Simulation summary

We ran RPBE on the Σ51 (551)[1-10] symmetric tilt grain boundary in fcc Cu (pulled along its normal at 0 K with the lateral lattice held, 48-site bicrystal 2.5 Å across at its narrowest with boundaries 12 Å apart, 450 eV cutoff, strain counted from the clean bicrystal's length, tension positive) (remark: not fully relaxed) and found that its normal traction at 22.5% strain is 10.0 GPa, its normal traction at 24% strain is 9.0 GPa, its normal traction at 27% strain is 10.0 GPa and its normal traction at 30% strain is 9.6 GPa.